H/Si(100), coverage 6.8 H nm⁻², adsorbed on the clean p(2×2) buckled-dimer reconstruction, surface unit cell of 1.18 nm²
functional: r²SCAN+rVV10
initial-state mean Bader charge of the surface silicon atoms that go on to bond 1 added H: -0.01 e
mean Bader charge of surface Si bonded to 1 added H, after modification: 0.68 e
mean d(Si–Si) of intact back bonds, pre-modification, surface Si receiving 1 added H: 2.352 Å
average backbond length to Si after the modification for surface Si bound to 1 of the added H (intact backbonds only): 2.373 Å

H-covered W(110) at a coverage of 28.3 H atoms/nm², starting from the clean surface, surface unit cell of 0.85 nm²
functional: r²SCAN+rVV10
initial-state mean Bader charge of the surface tungsten atoms that go on to bond 5 added H: -0.07 e
mean Bader charge of surface W bonded to 5 added H, after modification: 0.67 e
mean d(W–W) of intact back bonds, pre-modification, surface W receiving 5 added H: 2.717 Å
average backbond length to W after the modification for surface W bound to 5 of the added H (intact backbonds only): 2.785 Å

silanol-terminated α-cristobalite SiO2(101) (4.9 single silanols/nm²) with 3.7 OH/nm² replaced by F, surface unit cell of 1.63 nm²
functional: r²SCAN+rVV10
initial-state mean Bader charge of the surface silicon atoms that go on to bond 1 added F: 3.35 e
mean Bader charge of surface Si bonded to 1 added F, after modification: 3.37 e
mean Si–O back-bond length before modification, for back bonds that stay intact, surface Si bonded to 1 of the added F: 1.618 Å
mean bond distance from surface Si carrying 1 added F to its back-bonded O neighbours, intact bonds, after modification: 1.610 Å

(-111) surface of monoclinic ZrO2, bare at first, then loaded with 10.5 HCl per nm², surface unit cell of 1.33 nm²
functional: r²SCAN+rVV10
remark: a rebuilt layer, which a real surface needn't reach
initial-state mean Bader charge of the surface zirconium atoms that go on to bond 1 added Cl: 2.65 e
mean Bader charge of surface Zr bonded to 1 added Cl, after modification: 2.65 e
mean Zr–O back-bond length before modification, for back bonds that stay intact, surface Zr bonded to 1 of the added Cl: 2.160 Å
mean bond distance from surface Zr carrying 1 added Cl to its back-bonded O neighbours, intact bonds, after modification: 2.148 Å

hydroxylated wurtzite ZnO(0001) (5.6 bridging OH/nm²) following adsorption of 3.7 HF/nm², surface unit cell of 1.08 nm²
functional: r²SCAN+rVV10
remark: a rebuilt layer, which a real surface needn't reach; the polar slab has an unscreened field
initial-state mean Bader charge of the surface oxygen atoms that go on to bond 1 added H: -1.25 e
mean Bader charge of surface O bonded to 1 added H, after modification: -1.26 e
mean O–Zn back-bond length before modification, for back bonds that stay intact, surface O bonded to 1 of the added H: 2.144 Å
mean bond distance from surface O carrying 1 added H to its back-bonded Zn neighbours, intact bonds, after modification: 2.024 Å

Cl-covered Al(110) at a coverage of 13.3 Cl atoms/nm², starting from the clean surface, surface unit cell of 0.90 nm²
functional: r²SCAN+rVV10
remark: a rebuilt layer, which a real surface needn't reach
initial-state mean Bader charge of the surface aluminum atoms that go on to bond 1 added Cl: -0.07 e
mean Bader charge of surface Al bonded to 1 added Cl, after modification: 0.37 e
mean d(Al–Al) of intact back bonds, pre-modification, surface Al receiving 1 added Cl: 2.786 Å
average backbond length to Al after the modification for surface Al bound to 1 of the added Cl (intact backbonds only): 2.773 Å

AlN(10-10), with one F on each top Al and one H on each top N, after replacing 1.1 N per nm² by 3 F each, 0.93 nm² cell
functional: r²SCAN+rVV10
remark: a rebuilt layer, which a real surface needn't reach
mean Bader charge before the modification, lifted surface Al bonded to 2 F of the added atoms: 2.53 e
mean Bader charge after the modification, lifted surface Al bonded to 2 F of the added atoms: 2.62 e

(-111) surface of monoclinic HfO2, bare at first, then loaded with 10.7 HBr per nm², surface unit cell of 1.31 nm²
functional: r²SCAN+rVV10
remark: a rebuilt layer, which a real surface needn't reach
mean Bader charge before the modification, lifted surface O bonded to 3 H of the added atoms: -1.25 e
mean Bader charge after the modification, lifted surface O bonded to 3 H of the added atoms: -1.21 e

fluorinated α-Al2O3 (0001) slab, 15.3 bridging F per nm², 0.7 O per nm² replaced by 2 F each, surface unit cell of 1.37 nm²
functional: r²SCAN+rVV10
remark: a rebuilt layer, which a real surface needn't reach
mean Bader charge before the modification, lifted surface Al bonded to 1 F of the added atoms: 2.62 e
mean Bader charge after the modification, lifted surface Al bonded to 1 F of the added atoms: 2.63 e
mean length of the intact back bonds to F before the modification (lifted surface Al bonded to 1 F of the added atoms): 1.757 Å
mean length of the intact back bonds to F after the modification (lifted surface Al bonded to 1 F of the added atoms): 1.709 Å

N-covered Mo(110) at a coverage of 7.2 N atoms/nm², starting from the clean surface, surface unit cell of 0.84 nm²
functional: r²SCAN+rVV10
initial-state mean Bader charge of the surface molybdenum atoms that go on to bond 2 added N: -0.07 e
mean Bader charge of surface Mo bonded to 2 added N, after modification: 0.75 e
mean d(Mo–Mo) of intact back bonds, pre-modification, surface Mo receiving 2 added N: 2.695 Å
average backbond length to Mo after the modification for surface Mo bound to 2 of the added N (intact backbonds only): 2.769 Å

HCl/In2O3(111) (bixbyite phase, coverage 6.8 nm⁻², clean starting surface), surface unit cell of 1.78 nm²
functional: r²SCAN+rVV10
remark: a rebuilt layer, which a real surface needn't reach
initial-state mean Bader charge of the surface indium atoms that go on to bond 1 added Cl: 1.90 e
mean Bader charge of surface In bonded to 1 added Cl, after modification: 1.94 e
mean In–O back-bond length before modification, for back bonds that stay intact, surface In bonded to 1 of the added Cl: 2.153 Å
mean bond distance from surface In carrying 1 added Cl to its back-bonded O neighbours, intact bonds, after modification: 2.174 Å

initially bare Cu(110), after adsorbing 11.2 I per nm², 0.72 nm² cell
functional: r²SCAN+rVV10
remark: a rebuilt layer, which a real surface needn't reach
mean Bader charge before the modification, lifted surface Cu bonded to 3 I of the added atoms: 0.00 e
mean Bader charge after the modification, lifted surface Cu bonded to 3 I of the added atoms: 0.37 e
mean length before the modification step of the back bonds to copper that remain intact, at a lifted surface copper atom bonded to 3 of the added iodine atoms: 2.518 Å
final (post-modification) average length of the surviving Cu–Cu back bonds of a lifted surface Cu that has gained 3 I from the added atoms: 2.519 Å

H-covered Ru(0001) at a coverage of 1.3 H atoms/nm², starting from the clean surface, surface unit cell of 0.76 nm²
functional: r²SCAN+rVV10
initial-state mean Bader charge of the surface ruthenium atoms that go on to bond 1 added H: -0.06 e
mean Bader charge of surface Ru bonded to 1 added H, after modification: 0.03 e
mean d(Ru–Ru) of intact back bonds, pre-modification, surface Ru receiving 1 added H: 2.656 Å
average backbond length to Ru after the modification for surface Ru bound to 1 of the added H (intact backbonds only): 2.667 Å

initially bare amorphous InGaZnO4 surface at an adsorbed HCl coverage of 7.7 nm⁻², surface unit cell of 1.16 nm²
functional: r²SCAN+rVV10
remark: a rebuilt layer, which a real surface needn't reach; one patch of a glass that a learned potential made
mean Bader charge before the modification, lifted surface Zn bonded to 3 Cl of the added atoms: 1.28 e
mean Bader charge after the modification, lifted surface Zn bonded to 3 Cl of the added atoms: 1.23 e

β-Si3N4(0001) with 6.0 F and 6.0 NH per nm², after adsorbing 1.3 HF per nm², 1.50 nm² cell
functional: r²SCAN+rVV10
remark: a rebuilt layer, which a real surface needn't reach
initial-state mean Bader charge of the surface nitrogen atoms that go on to bond 1 added H: -2.42 e
mean Bader charge of surface N bonded to 1 added H, after modification: -2.04 e
mean N–Si back-bond length before modification, for back bonds that stay intact, surface N bonded to 1 of the added H: 1.728 Å
mean bond distance from surface N carrying 1 added H to its back-bonded Si neighbours, intact bonds, after modification: 1.692 Å

initially bare cubic TaN(100) with 5.2 N per nm² removed and 3 F put in place of each, surface unit cell of 0.77 nm²
functional: r²SCAN+rVV10
remark: a rebuilt layer, which a real surface needn't reach; r2SCAN+rVV10's magnetism here may be an artefact; the slab may be too thin; the starting surface has a lower form
mean Bader charge before the modification, lifted surface Ta bonded to 1 F of the added atoms: 1.65 e
mean Bader charge after the modification, lifted surface Ta bonded to 1 F of the added atoms: 1.52 e
average pre-modification Ta–N bond distance over the unbroken backbonds of lifted surface Ta coordinated to 1 added F: 2.250 Å
average length of the intact Ta–N back bonds after surface modification (lifted surface Ta bonded to 1 added F): 2.171 Å

fluorine-terminated rutile SnO2(110) slab (4.7 on-top and 4.7 bridge-site F per nm²) that has adsorbed 4.7 HF per nm², surface unit cell of 1.29 nm²
functional: r²SCAN+rVV10
remark: a rebuilt layer, which a real surface needn't reach; sensitive to the slab's thickness
mean Bader charge before the modification, lifted surface Sn bonded to 4 F of the added atoms: 2.65 e
mean Bader charge after the modification, lifted surface Sn bonded to 4 F of the added atoms: 2.82 e

pristine rutile TiO2(110) after substitution of 2 Br for each of 1.7 O/nm², surface unit cell of 1.15 nm²
functional: r²SCAN+rVV10
remark: a rebuilt layer, which a real surface needn't reach; sensitive to the slab's thickness
initial-state mean Bader charge of the surface titanium atoms that go on to bond 1 added Br: 2.33 e
mean Bader charge of surface Ti bonded to 1 added Br, after modification: 2.29 e
mean Ti–O back-bond length before modification, for back bonds that stay intact, surface Ti bonded to 1 of the added Br: 1.991 Å
mean bond distance from surface Ti carrying 1 added Br to its back-bonded O neighbours, intact bonds, after modification: 1.953 Å

a rearranged form of bare β-Ga2O3(010), after adsorbing 10.2 HCl per nm², 1.37 nm² cell
functional: r²SCAN+rVV10
remark: a rebuilt layer, which a real surface needn't reach
mean Bader charge before the modification, lifted surface Ga bonded to 3 Cl of the added atoms: 1.88 e
mean Bader charge after the modification, lifted surface Ga bonded to 3 Cl of the added atoms: 1.72 e
average pre-modification Ga–O bond distance over the unbroken backbonds of lifted surface Ga coordinated to 3 added Cl: 1.829 Å
average length of the intact Ga–O back bonds after surface modification (lifted surface Ga bonded to 3 added Cl): 1.907 Å

Si0.5Ge0.5(100)-(2×1), with one H on each dimer atom, after replacing 3.3 H per nm² by I, 1.23 nm² cell
functional: r²SCAN+rVV10
remark: one random arrangement of the alloy
initial-state mean Bader charge of the surface germanium atoms that go on to bond 1 added I: 0.14 e
mean Bader charge of surface Ge bonded to 1 added I, after modification: 0.08 e
mean length of the intact back bonds to Ge, Si before the modification (surface Ge bonded to 1 I of the added atoms): 2.431 Å
mean length of the intact back bonds to Ge, Si after the modification (surface Ge bonded to 1 I of the added atoms): 2.436 Å

Br/Ge(100), coverage 3.1 Br nm⁻², adsorbed on the clean p(2×2) buckled-dimer reconstruction, surface unit cell of 1.28 nm²
functional: r²SCAN+rVV10
initial-state mean Bader charge of the surface germanium atoms that go on to bond 1 added Br: 0.07 e
mean Bader charge of surface Ge bonded to 1 added Br, after modification: 0.40 e
mean d(Ge–Ge) of intact back bonds, pre-modification, surface Ge receiving 1 added Br: 2.500 Å
average backbond length to Ge after the modification for surface Ge bound to 1 of the added Br (intact backbonds only): 2.480 Å

initially bare Pt(111), after adsorbing 22.5 O per nm², 0.80 nm² cell
functional: r²SCAN+rVV10
remark: a rebuilt layer, which a real surface needn't reach; r2SCAN+rVV10's magnetism here may be an artefact
initial-state mean Bader charge of the surface platinum atoms that go on to bond 1 added O: 0.00 e
mean Bader charge of surface Pt bonded to 1 added O, after modification: 0.24 e
mean d(Pt–Pt) of intact back bonds, pre-modification, surface Pt receiving 1 added O: 2.775 Å
average backbond length to Pt after the modification for surface Pt bound to 1 of the added O (intact backbonds only): 2.767 Å

monolayer MoS2, after adsorbing 8.6 O per nm², 1.40 nm² cell
functional: r²SCAN+rVV10
remark: a rebuilt layer, which a real surface needn't reach
initial-state mean Bader charge of the surface sulfur atoms that go on to bond 3 added O: -0.66 e
mean Bader charge of surface S bonded to 3 added O, after modification: 2.48 e

initially bare Ir(111), after adsorbing 3.9 Br per nm², 0.76 nm² cell
functional: r²SCAN+rVV10
initial-state mean Bader charge of the surface iridium atoms that go on to bond 1 added Br: -0.07 e
mean Bader charge of surface Ir bonded to 1 added Br, after modification: 0.02 e
mean d(Ir–Ir) of intact back bonds, pre-modification, surface Ir receiving 1 added Br: 2.699 Å
average backbond length to Ir after the modification for surface Ir bound to 1 of the added Br (intact backbonds only): 2.705 Å